At the rev-vdW-DF2 level, AgCN (silver cyanide) (P6mm) shows a softest optical mode frequency at q = 0 (negative if unstable) of 161.0 cm-1.